Computed values

## the reaction CNH* → NH* + C* on Pt(111)
r2SCAN+rVV10//rev-vdW-DF2 results
remark: the same calculation in rev-vdW-DF2 missed its lab check; the saddle has no imaginary mode on a rigid slab; a much lower path may exist
forward barrier Ea,fwd, referenced to the adsorbed reactant: 1.63 eV